Calculated properties

Q: What does ωB97X-D3(BJ) give for gaseous Ti((CH3)3CNH)(N(CH3)2)3?
A: The molecular dipole moment is 0.19 D.